{"formula": "BaH5O3Br", "sg": "P4/nmm", "case": "N incorporated on the O sublattice (1-fold site), substitution level 1/12", "xc": "SevenNet-l3i5+D3(BJ) (machine-learned potential)", "remark": "doubtful", "ΔE_sub [eV]": 4.49}
{"formula": "CuAl2-type Ta2Ni", "sg": "I4/mcm", "case": "Na substituting for Ta, 1 in 16", "xc": "PET-OMat-S (machine-learned potential)", "ΔE_sub [eV]": 3.45}